At the r2SCAN level, wurtzite ZnO (P63mc) (remark: doubtful: it includes the strain energy of another functional's geometry) shows a total energy with respect to the P42/mnm structure of -33.05 meV per atom.
According to MACE-MPA-0 (machine-learned potential), tantalum metal (Ta) (Im-3m, no. 229) has a total energy with respect to the P42/mnm structure of -35.04 meV per atom.